First-principles data

- Cs4Au2HCl [P2/m, #10]: DFT (r2SCAN) heat of formation -0.77 eV atom⁻¹